compound	symmetry	system	functional	remark	result
tetragonal Sr2BiTaO6	No. 87	-	GGA-PBE	-	calculated lowest direct bandgap 2.691 eV
MgCd2S2Se	P3m1	-2.4% biaxial strain in the (11-20) plane, other dimensions held	MACE-MPA-0 (machine-learned potential)	without LO-TO splitting	highest phonon wavenumber at q = 0 (without LO–TO splitting) 346 cm⁻¹
trigonal ordered HfMo0.5W0.5Fe4	No. 156	-	LDA	doubtful	electronic density of states near the Fermi level (within about 0.4 eV) 1.412 states/eV per atom; spin polarization around the Fermi energy 0.07 %; maximum local spin moment 0.530 Bohr magnetons
trigonal YGa2N3	No. 156	-	LDA	-	ΔE_f -0.98 eV per atom